Calculated properties

- (010)-oriented GaNiPt₄ surface in Cmmm, 11.1-Å-thick slab: v2-sregTM density of states within about 0.2 eV of the Fermi energy 0.755 states/eV per atom, spin polarization P close to the Fermi level -36.94 %, largest on-site spin moment 0.886 Bohr magnetons
- (010)-oriented Mo₂VNbB₄ surface in Amm2, 6.3-Å-thick slab: HSE06 density of states within about 0.2 eV of the Fermi energy 0.369 states/eV per atom
- Ag3Al2GaS6 in P31m: PBEsol longitudinal sound speed in the polycrystalline material 5.165 km s⁻¹, transverse acoustic velocity vT in polycrystalline form 2.603 km s⁻¹, ΘD (elastic) 330.9 K
- Li2O in Fm-3m: CAM-B3LYP calculated width of the largest electronic gap close to EF 10.02 eV, calculated energy separation between the highest filled and lowest empty states 10.02 eV; vs lab value: band gap = 8.0 eV (single crystal)
- (010)-oriented Sn₂In₃Mg surface in Cmmm, 14.3-Å-thick slab: SevenNet-l3i5 (machine-learned potential) surface energy 0.3 J m⁻²
- Cr₂CaSe₄ in P2/m, Mn_Cr defect (site 2 of 2), sublattice concentration 1/8: PBEsol total spin moment ms of the cell 25 Bohr magnetons, largest on-site spin moment 3.739 Bohr magnetons
- Zn₃Zr₁₆Hf₂N₃ in P1, intermediate defect pair: HSE06 density of states within about 0.4 eV of the Fermi energy 0.596 states/eV per atom
- (001)-oriented Zr₈Sc surface in I4/mmm, 8.8-Å-thick slab: HSE06 (remark: doubtful: it includes the strain energy of another functional's geometry) surface energy 1.4 J m⁻²
- (110)-oriented Hf₂ScCaN₄ surface in Imma, 9.1-Å-thick slab: r2SCAN mean nearest-neighbour distance 2.190 angstrom, film thickness t from the outermost nuclear positions 7.332 angstrom, smallest interatomic separation 2.062 angstrom
- RhNaS₂ in P3̄m1: r2SCAN cell volume per atom 18 Å3/atom
- In₆Ag₂Au₅Sb₂ in P1: PBEsol density of states within about 0.4 eV of the Fermi energy 0.316 states/eV per atom
- TaW3S4Se4 in Pmm2, Sb substituting for Se (next to 3 W), 1 in 8: r2SCAN+D3(BJ) density of states within about 0.4 eV of the Fermi energy 0.423 states/eV per atom
- GaIn₅Se₃S₃ in P1, neutral Inᵢ defect, 36-atom cell, chemical potentials of the pure elements: HSE06+D3(BJ) (remark: doubtful: it includes the strain energy of another functional's geometry) formation enthalpy 1.7 eV
- Sr₄RbCs₃Sb₄ in I4mm: r2SCAN directionally averaged hole effective mass (harmonic mean) 0.970 m_0, Voigt–Reuss–Hill shear modulus 7.10 GPa, Hill-averaged Young's modulus 18.58 GPa, E_mix (ref. RbSrSb and CsSrSb, both P4/nmm) 1.311 meV atom⁻¹, isotropic Poisson ratio (VRH) 0.309, longitudinal sound speed in the polycrystalline material 2.592 km s⁻¹
- Fe₂NbTe₃ in P2₁/m, nanosheet, 1L: HSE06 density of states within about 0.2 eV of the Fermi energy 0.148 states/eV per atom, spin polarization P close to the Fermi level -30.60 %, largest on-site spin moment 3.154 Bohr magnetons
- Cd2SnO4 in Pbam, Zr substituting for Cd, 1 in 8: HSE06 calculated width of the largest electronic gap close to EF 1.607 eV, calculated energy separation between the highest filled and lowest empty states 0.000 eV
- (010)-oriented Zn₅S₂SeTe₂ surface in Cm, 4.0-Å-thick slab: HSE06 IP 6.4 eV
- (001)-oriented Au₃Pd₄ surface in Immm, 9.9-Å-thick slab: HSE06 density of states within about 0.2 eV of the Fermi energy 0.452 states/eV per atom
- AlNiYb in P31m, Sc_Yb defect, sublattice concentration 1/9: GAM density of states within about 0.4 eV of the Fermi energy 0.624 states/eV per atom
- Pt₂MnSc in P4/mmm: r2SCAN+rVV10 density of states within about 0.4 eV of the Fermi energy 0.326 states/eV per atom, spin polarization P close to the Fermi level -62.16 %, largest on-site spin moment 3.997 Bohr magnetons
- (001)-oriented AgHfSc surface in Pnma, 12.0-Å-thick slab: WC WF 3.8 eV
- (100)-oriented Zn₂HgS₃ surface in Imm2, 7.8-Å-thick slab: HSE06 mean nearest-neighbour distance 2.323 angstrom, film thickness t from the outermost nuclear positions 6.357 angstrom, smallest interatomic separation 2.267 angstrom
- (110)-oriented Pd₅Sc₄Y surface in P4/mmm, 4.7-Å-thick slab: r2SCAN surface energy 1.2 J m⁻²
- Y3Pt8Cu in P1, neutral O interstitial, 36-atom cell: HSE06 density of states within about 0.4 eV of the Fermi energy 0.411 states/eV per atom